Calculated properties

Crystal; Symmetry; System; Functional; Theoretical Eg (direct) [eV]
PZT 50/50; Imm2, No. 44; -; HSEsol; 4.216
NaPb2O6I; Fm-3m; -; DFT (r2SCAN); 3.212
Sn2Ge2Se5S3; -; nanosheet; DFT (PBE); 0.460
CsBiZr2O6; P4/mmm, No. 123; -; HSE06@PBE; 4.013